Simulation summary

With PBEsol on HSE06 geometries, we obtain for a silicon–molybdenum defect pair (Si_In–Mo_In) in bixbyite indium(III) oxide in Ia-3 (charge +2, spin 1, on the In site with 6 O at a mean 2.19 Å and the In site with 6 O at a mean 2.19 Å, about C1 symmetry, nucleus: In with 6 O at 2.12 to 2.33 Å, 3.4 Å from the atom with the most spin) an e²Qq/h of ¹¹⁵In of -106 MHz and a N↑ − N↓ in the atom's Voronoi cell of 0.002 electrons. With DD-PBE0 on HSE06 geometries, we obtain for a tungsten–lithium defect pair (W_In–Li_Zn) in InGaZnO4 (IGZO) in P2/m (Ga and Zn ordered in rows, charge 0, spin 1, on the In site with 6 O at a mean 2.19 Å, about C1 symmetry, nucleus: In with 6 O at 2.15 to 2.25 Å, 3.3 Å from the atom with the most spin) (remark: sensitive to the k-mesh) an e²Qq/h of ¹¹⁵In of 161 MHz and a N↑ − N↓ in the atom's Voronoi cell of 0.021 electrons. Calculations on In on Ga's site next to a vacancy of Ga in wurtzite GaN in P63mc (charge -2, spin 1/2, about Cs symmetry, nucleus: In with 4 N at 2.07 to 2.17 Å, part of the defect, 2.07 Å from the atom with the most spin) with PBEsol on HSE06 geometries yield an e²Qq/h of ¹¹⁵In of 198 MHz and a N↑ − N↓ in the atom's Voronoi cell of 0.000 electrons.